Computed values

Mn5FeCo6 [#65], (010) slab, film 17.9 angstroms in thickness by HISS (remark: doubtful: the cells may be in different spin or electronic states, so their differences needn't come from the stated change) => workfunction 4.11 eV